DFT results

Rh3Pt4 (Immm, No. 71) by r²SCAN → interband ε2 (3 eV) 13, interband ε2 (5 eV) 4.3
CaPt2Al (Pmmn, No. 59) by r²SCAN → interband ε2 (3 eV) 9.3, interband ε2 (5 eV) 4.3
Y2Pd4AuGe3 (P-4m2, No. 115) by r²SCAN → interband ε2 (3 eV) 9.5, interband ε2 (5 eV) 6.9
ZrTa2 (P63/mmc, No. 194) by r²SCAN → interband ε2 (0.5 eV) 114, interband ε2 (0.75 eV) 57, interband ε2 (1 eV) 41, interband ε2 (1.25 eV) 39, interband ε2 (1.5 eV) 27, interband ε2 (2 eV) 29
V6PdAl (Pm-3, No. 200) by r²SCAN → interband ε2 (0.5 eV) 100, interband ε2 (0.75 eV) 59, interband ε2 (1 eV) 55, interband ε2 (1.25 eV) 55, interband ε2 (1.5 eV) 44, interband ε2 (2 eV) 31
Ti4InC2 (R-3m, No. 166) by r²SCAN → interband ε2 (3 eV) 16, interband ε2 (5 eV) 8.3
Sr3In3Al2 (Cmcm, No. 63) by r²SCAN → interband ε2 (0.5 eV) 27, interband ε2 (0.75 eV) 24, interband ε2 (1 eV) 22, interband ε2 (1.25 eV) 24, interband ε2 (1.5 eV) 25, interband ε2 (2 eV) 23
Sc3MgAu2 (Pmc21, No. 26) by r²SCAN → interband ε2 (3 eV) 12, interband ε2 (5 eV) 7.9
TiFeSi2 (Pbam) by r²SCAN → interband ε2 (3 eV) 16, interband ε2 (5 eV) 13
YPd6Si4 (P-6m2) by r²SCAN → interband ε2 (0.5 eV) 55, interband ε2 (0.75 eV) 47, interband ε2 (1 eV) 34, interband ε2 (1.25 eV) 25, interband ε2 (1.5 eV) 22, interband ε2 (2 eV) 13
EuO (Fm-3m, No. 225) by r²SCAN → interband ε2 (0.5 eV) 14, interband ε2 (0.75 eV) 8.6, interband ε2 (1 eV) 7.6, interband ε2 (1.25 eV) 16, interband ε2 (1.5 eV) 9.0, interband ε2 (2 eV) 5.2
Y5Rh2Sb (I4/mcm, No. 140) by r²SCAN → interband ε2 (0.5 eV) 52, interband ε2 (0.75 eV) 45, interband ε2 (1 eV) 32, interband ε2 (1.25 eV) 25, interband ε2 (1.5 eV) 19, interband ε2 (2 eV) 16
PtAu4 (Cmmm, No. 65) by r²SCAN → interband ε2 (3 eV) 9.5, interband ε2 (5 eV) 6.2
Rh2ZnIn (P4/mmm, No. 123) by r²SCAN → interband ε2 (0.5 eV) 22, interband ε2 (0.75 eV) 18, interband ε2 (1 eV) 18, interband ε2 (1.25 eV) 19, interband ε2 (1.5 eV) 19, interband ε2 (2 eV) 19
La2IrAgIn (P21/m, No. 11) by r²SCAN → interband ε2 (0.5 eV) 73, interband ε2 (0.75 eV) 50, interband ε2 (1 eV) 38, interband ε2 (1.25 eV) 28, interband ε2 (1.5 eV) 21, interband ε2 (2 eV) 16
Ba2Ca3Al5Si5 (P-6m2) by r²SCAN → interband ε2 (3 eV) 13, interband ε2 (5 eV) 6.6
TiTaAlC (P-3m1) by r²SCAN → interband ε2 (0.5 eV) 44, interband ε2 (0.75 eV) 35, interband ε2 (1 eV) 31, interband ε2 (1.25 eV) 27, interband ε2 (1.5 eV) 23, interband ε2 (2 eV) 16
Y2Ru2Sn (C2/c) by r²SCAN → interband ε2 (0.5 eV) 39, interband ε2 (0.75 eV) 39, interband ε2 (1 eV) 34, interband ε2 (1.25 eV) 29, interband ε2 (1.5 eV) 28, interband ε2 (2 eV) 25
Pd2Pt3Zn3 (Immm, No. 71) by r²SCAN → interband ε2 (3 eV) 9.9, interband ε2 (5 eV) 6.1
Y2ScAu (Imm2, No. 44) by r²SCAN → interband ε2 (0.5 eV) 71, interband ε2 (0.75 eV) 47, interband ε2 (1 eV) 30, interband ε2 (1.25 eV) 20, interband ε2 (1.5 eV) 19, interband ε2 (2 eV) 12
La4YAg (P4/mmm, No. 123) by r²SCAN → interband ε2 (0.5 eV) 59, interband ε2 (0.75 eV) 40, interband ε2 (1 eV) 40, interband ε2 (1.25 eV) 35, interband ε2 (1.5 eV) 31, interband ε2 (2 eV) 20
Ca5GeSi2 (I4/mcm) by r²SCAN → interband ε2 (0.5 eV) 3.9, interband ε2 (0.75 eV) 3.5, interband ε2 (1 eV) 6.9, interband ε2 (1.25 eV) 7.5, interband ε2 (1.5 eV) 9.9, interband ε2 (2 eV) 13
SrIrPdGaSn (P4/nmm) by r²SCAN → interband ε2 (3 eV) 8.1, interband ε2 (5 eV) 5.4
Ca2GaBi2 (Cmc21, No. 36) by r²SCAN+rVV10 → interband ε2 (3 eV) 20, interband ε2 (5 eV) 6.4
CaIrZnSi2 (I-4m2, No. 119) by r²SCAN → interband ε2 (3 eV) 12, interband ε2 (5 eV) 7.2
Ir5Zn (P4/mmm, No. 123) by r²SCAN → interband ε2 (3 eV) 18, interband ε2 (5 eV) 6.7
TlAuS2 (P4/mbm, No. 127) by r²SCAN+rVV10 → interband ε2 (3 eV) 11, interband ε2 (5 eV) 8.7
Pd4AuSe (C2/c, No. 15) by r²SCAN → interband ε2 (3 eV) 11, interband ε2 (5 eV) 5.4
ordered V2Sn0.5Si0.5C (P-6m2, No. 187) by r²SCAN → interband ε2 (3 eV) 14, interband ε2 (5 eV) 14
TiPt3Al2 (P-3m1, No. 164) by r²SCAN → interband ε2 (0.5 eV) 89, interband ε2 (0.75 eV) 48, interband ε2 (1 eV) 34, interband ε2 (1.25 eV) 25, interband ε2 (1.5 eV) 21, interband ε2 (2 eV) 16
ZrRuAl5 (P4/mmm) by r²SCAN → interband ε2 (0.5 eV) 44, interband ε2 (0.75 eV) 17, interband ε2 (1 eV) 12, interband ε2 (1.25 eV) 14, interband ε2 (1.5 eV) 13, interband ε2 (2 eV) 19
antiperovskite Ce3AlN (Pm-3m, No. 221) by r²SCAN → interband ε2 (3 eV) 8.8, interband ε2 (5 eV) 8.3